Simulation summary

r2SCAN molecular dynamics gives one impact of a neutral 50 eV Ar atom on reconstructed a-SiO2 surface with F (at normal incidence onto a 0 K slab, aimed 0.1 Å from the highest Si, flight line 0.89 Å from F (0.8 Å above the top) and 0.10 Å from Si (0.4 Å below the top), depth below the top host atom, heights above it negative) (remark: one trajectory, not a mean; a learned potential made the glass) a lattice kinetic energy of the slab at time 25.6 fs of 24.08 eV, a lattice kinetic energy of the slab at time 38.6 fs of 29.62 eV, a lattice kinetic energy of the slab at time 51.2 fs of 25.76 eV, a lattice kinetic energy of the slab at time 62.7 fs of 24.39 eV, a lattice kinetic energy of the slab at time 74.7 fs of 23.24 eV and a lattice kinetic energy of the slab at time 115.9 fs of 16.53 eV.

r2SCAN molecular dynamics gives one impact of a neutral 50 eV Ar atom on restructured bare β-Si3N4(0001) surface (normally incident, aimed 0.67 Å from N at depth 0.5 Å and 1.64 Å from Si at depth 0.9 Å, substrate temperature 0 K, depths relative to the highest substrate atom, negative above it) (remark: one trajectory, not a mean) a lattice kinetic energy of the slab at time 31.3 fs of 12.89 eV, a lattice kinetic energy of the slab at time 58.4 fs of 14.95 eV, a lattice kinetic energy of the slab at time 127.4 fs of 13.49 eV, a lattice kinetic energy of the slab at time 168.5 fs of 10.11 eV, a lattice kinetic energy of the slab at time 207.4 fs of 9.03 eV and a lattice kinetic energy of the slab at time 248 fs of 8.08 eV.

r2SCAN molecular dynamics gives one impact of a neutral 25 eV Ar atom on WSe2 (monolayer) (θ = 0°, impact parameters 1.12 Å to the topmost Se and 1.16 Å to W 1.7 Å below the top, T = 0 K, depth z positive into the slab from the highest host atom, z < 0 above it) (remark: one trajectory, not a mean) a lattice kinetic energy of the slab at time 59.8 fs of 9.71 eV, a lattice kinetic energy of the slab at time 75 fs of 10.38 eV, a lattice kinetic energy of the slab at time 88.1 fs of 8.98 eV, a lattice kinetic energy of the slab at time 112.3 fs of 6.44 eV, a lattice kinetic energy of the slab at time 124.1 fs of 5.94 eV and a lattice kinetic energy of the slab at time 165.2 fs of 7.05 eV.

r2SCAN molecular dynamics gives one impact of a neutral 50 eV Ar atom on Br-passivated 2×1 Si(100) surface with each dimer atom capped by a single Br (straight down the normal, aimed 0.93 Å off the Br atom sitting 2.1 Å above the top and 0.70 Å off the Si atom at the top, slab at 0 K, depth measured downward from the host's highest atom, negative above) (remark: one trajectory, not a mean) a lattice kinetic energy of the slab at time 297.1 fs of 10.58 eV and a lattice kinetic energy of the slab at time 549.1 fs of 9.72 eV.

r2SCAN molecular dynamics gives one impact of a neutral 15 eV Ar atom on Cl-terminated Si0.5Ge0.5(100)-(2×1) (one Cl per dimer atom) (straight down the normal, aimed 0.53 Å off the Cl atom sitting 2.0 Å above the top and 1.22 Å off the Ge atom at the top, slab at 0 K, depth measured downward from the host's highest atom, negative above) (remark: one trajectory, not a mean) a lattice kinetic energy of the slab at time 1.3 fs of 0.00 eV, a lattice kinetic energy of the slab at time 8.9 fs of 0.00 eV, a lattice kinetic energy of the slab at time 16.6 fs of 0.02 eV, a lattice kinetic energy of the slab at time 25 fs of 0.70 eV, a lattice kinetic energy of the slab at time 29.2 fs of 2.34 eV and a lattice kinetic energy of the slab at time 41.7 fs of 5.01 eV.

r2SCAN molecular dynamics predicts that one impact of a neutral 15 eV Ar atom on GaN(0001) with an Cl to top-Ga ratio of 3:4 (incident along the surface normal, impact point 0.1 Å from the centre of the widest gap among the topmost atoms, path 0.89 Å from Ga at 0.1 Å below the top and 0.96 Å from N at 0.7 Å below the top, substrate at 0 K, depths relative to the highest host atom, positive downward) (remark: one trajectory, not a mean) has a lattice kinetic energy of the slab at time 53.5 fs of 4.09 eV, a lattice kinetic energy of the slab at time 59.1 fs of 4.87 eV, a lattice kinetic energy of the slab at time 101.2 fs of 5.02 eV, a lattice kinetic energy of the slab at time 143.3 fs of 4.59 eV, a lattice kinetic energy of the slab at time 162.9 fs of 5.29 eV and a lattice kinetic energy of the slab at time 202.2 fs of 6.31 eV.

r2SCAN molecular dynamics predicts that one impact of a neutral 50 eV Ar atom on AlN(0001):NH2(0.75 ML)+NH3(0.25 ML) on top Al atoms (normally incident, straight-line path 0.88 Å from one H at a height of 0.5 Å above the top and 0.77 Å from a second H at a height of 0.3 Å above the top, T_s = 0 K, depth positive into the host from its highest atom, negative above) (remark: one trajectory, not a mean) has a lattice kinetic energy of the slab at time 0.8 fs of 0.00 eV, a lattice kinetic energy of the slab at time 5 fs of 0.00 eV, a lattice kinetic energy of the slab at time 9.2 fs of 0.11 eV, a lattice kinetic energy of the slab at time 13.5 fs of 3.27 eV, a lattice kinetic energy of the slab at time 14.4 fs of 5.13 eV and a lattice kinetic energy of the slab at time 19.3 fs of 12.22 eV.

r2SCAN molecular dynamics predicts that one impact of a neutral 25 eV Ar atom on reconstructed a-Al2O3 surface with F (incident along the surface normal, impact point 0.1 Å from the centre of the widest gap among the topmost atoms, path 0.39 Å from Al at 1.4 Å below the top and 1.55 Å from O at 0.9 Å below the top, substrate at 0 K, depths relative to the highest host atom, positive downward) (remark: one trajectory, not a mean; a learned potential made the glass) has a lattice kinetic energy of the slab at time 1.2 fs of 0.00 eV, a lattice kinetic energy of the slab at time 7.1 fs of 0.00 eV, a lattice kinetic energy of the slab at time 13 fs of 0.01 eV, a lattice kinetic energy of the slab at time 19 fs of 0.15 eV, a lattice kinetic energy of the slab at time 25.2 fs of 3.62 eV and a lattice kinetic energy of the slab at time 28.2 fs of 9.08 eV.